Crystal & Space group & System & Theory & Remark & Result \\
\hline
WGeSi & I4mm & - & SevenNet-l3i5 (machine-learned potential) & - & volume 14.5 Å³/atom \\
CrH2 & Fm-3m & - & WC & not the ground state & net spin moment 0.19 μB per atom \\
YSc2Ga2N5 & No. 166 & - & MACE-MPA-0 (machine-learned potential) & - & elastic modulus C44 77.04 GPa; Poisson's ratio from the Hill-averaged bulk and shear moduli 0.303; longitudinal wave velocity of the polycrystalline aggregate 7.170 km/s; speed of sound (shear waves, polycrystal) 3.811 km/s; elastic-constant Debye temperature TD 564.1 K \\
BaTaO3 & No. 221 & - & DFT-r2SCAN & - & volume 13.7 Å³/atom \\
CdZn9 & Amm2 & -1.5% biaxial strain in the (001) plane & DFT-r2SCAN & doubtful & ΔE vs. the undeformed cell 1.285 meV/atom \\
RuRh & No. 5 & external pressure of 16 GPa & DFT-r2SCAN & - & calculated band-gap energy 0.00 eV \\
Nb4BCTe2 & No. 164 & - & SevenNet-0 (machine-learned potential) & - & arithmetic mean of the Voigt and Reuss shear moduli 52.03 GPa; Young's modulus E in the Hill approximation 139.5 GPa; elastic modulus C11 214.1 GPa; elastic modulus C12 123.9 GPa; elastic modulus C13 99.62 GPa; elastic modulus C33 242.9 GPa \\
FeIr2Ni & No. 187 & - & revPBE & - & net spin moment 0.33 μB per atom \\
ScNbSn2F6 & No. 38 & - & r2SCAN+rVV10 & - & calculated band-gap energy 0.00 eV \\
NbAs (niobium monoarsenide) & No. 109 & - & DFT-PBE & - & lowest zone-centre optic mode frequency (negative when imaginary) 143.3 cm⁻¹ \\
Sc2InN3 & No. 164 & +3% (0001) biaxial strain & HSEsol & - & calculated direct band gap 3.436 eV \\
NiCu & No. 65 & external pressure of 3 GPa & DFT-PBE & - & calculated band-gap energy 0.00 eV \\
SiC2 (silicon dicarbide) & No. 164 & +1% (0001) biaxial strain & DFT-PBEsol & - & volume 9.3 Å³/atom \\
Ru4GeSi & No. 187 & - & DFT-r2SCAN & doubtful: it includes the strain energy of another functional's geometry & heat of formation -0.03 eV per atom \\
Pb3ZrSn2O9 & No. 25 & - & HSE06@PBE & - & calculated band-gap energy 3.11 eV \\
Cu2SSe & P3m1 & +0.75% biaxial strain in the (0001) plane & PET-OMat-S (machine-learned potential) & - & ΔE vs. the undeformed cell 1.167 meV/atom; average in-plane stress (σxx + σyy)/2 (tensile > 0) 1.326 GPa \\